| formula | system | method | remark | ΔE_seg of the lowest-energy segregation site vs. the most stable bulk Ru site (negative = favourable) [eV] |
|---|---|---|---|---|
| Zn at the (11-22)[1-100] symmetric tilt grain boundary in hcp Ru | 1.06 solute atoms per nm² | PBEsol | the same calculation in r2SCAN missed its lab check | -0.36 |